DFT results

WF on Si-terminated tetragonal WSi2(112) with 9.6 preadsorbed O atoms per nm², 1.24 nm² cell; rev-vdW-DF2 (remark: this method missed its lab check on clean surfaces; the surface itself rearranges; the layer rearranges into a lower form than its reference; an adsorbed state may be short-lived; the search may have missed a lower arrangement of the layer; may include a further rebuilding of the surface); formation energy (against W(s), HF(g) and H2(g)) -0.20 eV; change in adsorption energy from the clean surface (positive if weaker) 0.60 eV
free-standing HfO2 slab (parent phase: monoclinic P21/c, orientation: (-101), cation layers: 8), with 3 H2O taken up on each face per 35 Å² cell; r²SCAN+rVV10 (remark: not checked against measurements); mean bond length in cation layer 1 (counted from the surface, mean of both faces) 2.123 Å; mean bond length in cation layer 2 (counted from the surface, mean of both faces) 2.118 Å; mean bond length in cation layer 3 (counted from the surface, mean of both faces) 2.122 Å; mean bond length in cation layer 4 (counted from the surface, mean of both faces) 2.123 Å
polar o-HfO2 with 6.25% of the cations replaced by Sc and 1.56% of the O sites left vacant as compensation, (001) film at +2% biaxial strain, one quasi-random Hf30Sc2O63 cell, uniform polarization reversal through the tetragonal structure; HSE06 on r²SCAN+rVV10 geometries (remark: not checked against measurements; the tetragonal structure is no minimum here, so the path may pass by others); switching barrier 52.6 meV per formula unit
rutile TiO2 [P42/mnm], Mo on Ti's site, charge 0, spin 1, about C2h symmetry, nucleus: O with 2 Ti at 1.89 to 1.95 Å and 1 Mo at 2.05 Å, 2.05 Å from the atom with the most spin, mean of 2 alike; DD-PBE0 on HSE06 geometries; isotropic ¹⁷O hyperfine coupling a 1.96 MHz; axial ¹⁷O hyperfine coupling b (A∥ = a + 2b) 2.16 MHz; net spin on the atom (in its Voronoi cell) 0.067 electrons
a-InGaZnO (In:Ga:Zn = 2:3:1), O atom (bonded to 1 In and 2 Ga; 2.84 Å from the defect) at interstitial H (charge -1; as a hydroxyl; nearest metals Ga at 2.3 Å, Ga at 2.4 Å, In at 2.7 Å, In at 2.8 Å and In at 3.0 Å); r2SCAN (remark: such values missed their lab check; a learned potential made the glass; metals trap two of the electrons, and in HSE06 such forms are almost never as stable as charge +1; includes a lasting rearrangement of the glass); quadrupole coupling C_Q of ¹⁷O 5.13 MHz; field-gradient asymmetry η 0.20
bare, distorted (100) surface of cubic TaN, Zr atom (bonded to 4 Cl, and to N and 2 Ta of the surface) of intact adsorbed ZrCl4, coverage 0.65 per nm²; RPBE ΔSCF on r²SCAN+rVV10 geometries (remark: not checked against measurements; the thin slab distorts; the surface is metastable, as it has a lower form; the slab is probably too thin, so it may be 0.4 eV off; less sure for a transition metal in a compound); core-level Zr 3d5/2 binding-energy shift (relative to Zr bonded to 4 Cl in gaseous ZrCl4, after adding the adsorbate-free surface's work function) -5.93 eV
layer of O adatoms on Si-terminated Mo3Si(110), 10.3 O atoms/nm²; BEEF-vdW on rescaled rev-vdW-DF2 geometries (remark: the same calculation in rev-vdW-DF2 missed its lab check on pure metals); mean adsorption energy per O atom (O taken from gaseous H2O minus H2, negative if exothermic) -0.67 eV
α-cristobalite SiO2(101) with 4.9 single silanols per nm², band of the O-C stretch of CH3 bonded to O (the 2nd highest in wavenumber of 3 such; one mode per cell) at the reacting site before the step O-Hf(OMe)3* + H2O → O-Hf(OH)(OMe)2* + MeOH (earlier: Hf(OMe)4 monomer binds at O-H and loses OMe as MeOH), 1.6 nm² cell; PBEsol (remark: not checked against measurements); infrared intensity (per cell, field normal to the surface) 7.5 km/mol